DFT results

crystal & system & theory & remark & TS distance between the C and Ga atoms that become bonded [Å] & TS distance between the Ga and As atoms that become bonded [Å] & TS bond length of the Ga–C bond that is cleaved [Å] & lower bound on ν‡ (imaginary mode, absolute value) [cm-1] \\
\hline
otherwise clean GaAs(001)-β2(2×4) surface & reaction Ga(CH3)2* → GaCH3* + CH3* (decomposition of an adsorbed fragment; the group's CH3 moves to a surface Ga atom that is two bonds from its site, and its Ga atom bonds to a surface As atom that is bonded to its site) at a threefold atom at the trench's edge and the dimer atom that it bears (Ga-CH3 and As-Ga(CH3)2), 2.55 nm² cell & r²SCAN+rVV10 & the surface rearranged as it relaxed & 2.16 & 2.33 & 2.29 & 114 \\